DFT results

Task: estimate the PET-OMat-S (machine-learned potential) result for tetragonal perovskite strontium hafnium oxide ((001)-plane biaxial strain: +1.5%).
Answer: energy relative to the unstrained structure 5.647 meV per atom and half-trace of the in-plane stress tensor (compression negative) 4.259 GPa

Q: What does PET-OMat-S (machine-learned potential) give for A15-type V3Ge (ε_[001] = -0.75%, uniaxial)?
A: The energy relative to the unstrained structure is 0.253 meV per atom and the axial stress under uniaxial loading (tensile positive) is -0.784 GPa.

Task: estimate the PBEsol result for β-tridymite silicon dioxide in P6_3/mmc ((0001)-plane biaxial strain: +1%).
Answer: energy relative to the unstrained structure 2.768 meV per atom and half-trace of the in-plane stress tensor (compression negative) 2.791 GPa

Task: estimate the PBE result for MgGeN2 in P21/c (+1% biaxial strain in the (010) plane).
Answer: energy relative to the unstrained structure 1.450 meV per atom and half-trace of the in-plane stress tensor (compression negative) 1.815 GPa

Q: What does SevenNet-l3i5 (machine-learned potential) give for WRe in Cmmm (+1% biaxial strain in the (100) plane)?
A: The energy relative to the unstrained structure is 1.960 meV per atom and the half-trace of the in-plane stress tensor (compression negative) is 2.032 GPa.

Task: estimate the SevenNet-0+D3(BJ) (machine-learned potential) result for titanium orthosilicate in F-43m ((001)-plane biaxial strain: -1.5%).
Answer: energy relative to the unstrained structure 2.367 meV per atom and half-trace of the in-plane stress tensor (compression negative) -1.219 GPa

Q: What does PET-OMAD-S (machine-learned potential) give for LiCo6P4 in P-6m2 ((11-20)-plane biaxial strain: -3%)?
A: The energy relative to the unstrained structure is 24.03 meV per atom and the half-trace of the in-plane stress tensor (compression negative) is -12.33 GPa.

Q: What does LDA give for Cu15Al4 in P4/mmm ((001)-plane biaxial strain: +3%) (remark: doubtful)?
A: The energy relative to the unstrained structure is 8.758 meV per atom.

Q: What does PET-OMat-S (machine-learned potential) give for HfTa4W2C7 in R3m (+1.5% (0001) biaxial strain, out-of-plane dimension fixed)?
A: The energy relative to the unstrained structure is 10.69 meV per atom and the half-trace of the in-plane stress tensor (compression negative) is 9.891 GPa.

Q: What does PBEsol give for Li2W2O7 in P-1 (+1% biaxial strain in the (001) plane)?
A: The energy relative to the unstrained structure is 0.598 meV per atom and the half-trace of the in-plane stress tensor (compression negative) is 1.196 GPa.

Q: What does SevenNet-0 (machine-learned potential) give for In5AlP6 in Pm (+1% (001) biaxial strain, out-of-plane dimension fixed)?
A: The energy relative to the unstrained structure is 2.178 meV per atom and the half-trace of the in-plane stress tensor (compression negative) is 1.350 GPa.

Task: estimate the LDA result for trigonal elemental selenium (under +2.25% shear between [1-100] and [0001]).
Answer: energy relative to the unstrained structure 1.687 meV per atom and shear stress component 1.023 GPa

Task: estimate the PBEsol result for Pb2SeTe in P4mm (-1% uniaxial strain along [001]).
Answer: energy relative to the unstrained structure 0.837 meV per atom and axial stress under uniaxial loading (tensile positive) -0.885 GPa

Q: What does PET-OMat-S (machine-learned potential) give for FePtPdNi in Cmmm (+1.5% (001) biaxial strain, out-of-plane dimension fixed)?
A: The energy relative to the unstrained structure is 7.810 meV per atom and the half-trace of the in-plane stress tensor (compression negative) is 5.936 GPa.

Task: estimate the PBE+D3(BJ) result for TaPt4S10 in C2/m (-3% biaxial strain in the (100) plane).
Answer: energy relative to the unstrained structure 13.19 meV per atom and half-trace of the in-plane stress tensor (compression negative) -3.954 GPa

Q: What does EAM (force field) give for Ti2MoFe in P2/m (under uniaxial strain of +2% in the [001] direction, other dimensions fixed) (remark: doubtful: it relaxed to a cell whose proportions differ from the given one's by over 8%)?
A: The energy relative to the unstrained structure is 4.284 meV per atom and the axial stress under uniaxial loading (tensile positive) is 4.348 GPa.

Q: What does r²SCAN+rVV10 give for ordered Sn0.25Ge0.375Si0.375 in Cm (ε_[001] = -0.8%, uniaxial)?
A: The energy relative to the unstrained structure is 0.386 meV per atom and the axial stress under uniaxial loading (tensile positive) is -0.720 GPa.

Task: estimate the PET-OMat-S (machine-learned potential) result for Sr2MoCrO6 in P4/mmm ((001)-plane biaxial strain: +2%) (remark: not the ground state).
Answer: energy relative to the unstrained structure 9.161 meV per atom and half-trace of the in-plane stress tensor (compression negative) 5.707 GPa

Task: estimate the LDA result for a sheet of ordered TiSTe0.75Se0.25 (both in-plane lattice constants changed by +4.8%).
Answer: energy relative to the unstrained structure 28.58 meV per atom and mean in-plane 2D stress (positive = tensile) 2.991 N/m

Task: estimate the EAM (force field) result for copper in Fm-3m (under uniaxial strain of +2.4% in the [111] direction, other dimensions fixed).
Answer: energy relative to the unstrained structure 4.831 meV per atom and axial stress under uniaxial loading (tensile positive) 5.311 GPa

Task: estimate the EAM (force field) result for Fe2Co3Pt in Cmmm ((100)-plane biaxial strain: +1.6%).
Answer: energy relative to the unstrained structure 6.669 meV per atom and half-trace of the in-plane stress tensor (compression negative) 5.611 GPa

Q: What does MS2 give for a sheet of TaS2 (+2% biaxial strain in its plane) (remark: doubtful)?
A: The energy relative to the unstrained structure is 9.323 meV per atom.

Task: estimate the LDA result for h-BN in P63/mmc (-1% biaxial strain in the (0001) plane).
Answer: energy relative to the unstrained structure 6.494 meV per atom and half-trace of the in-plane stress tensor (compression negative) -11.94 GPa

Task: estimate the CHGNet 0.3.0 (machine-learned potential) result for a sheet of TiVO4 (uniaxial strain ε_yy = +0.75%, y in-plane and ⊥ shortest lattice vector).
Answer: energy relative to the unstrained structure 0.372 meV per atom and uniaxial stress as force per unit width (positive for tension) 0.564 N/m